Calculated properties

## aqueous [Ce(C₁₀H₁₃N₂O₈)(H₂O)₂] complex, distorted dodecahedral, doublet, ligand bound by 2 amine N and 4 carboxyl O, protonated at carboxyl O; ligand, in any protonation state: ethylenediaminetetraacetate
ωB97M-V/SMD//B3LYP-D4 with no outer waters results
lowest Wiberg bond order from Ce to the ligand's carboxyl O: 0.26
highest Wiberg bond order from Ce to the ligand's carboxyl O: 0.46
lowest Wiberg bond order from Ce to the ligand's amine N: 0.24
highest Wiberg bond order from Ce to the ligand's amine N: 0.27
Wiberg bond order from Ce to water: 0.27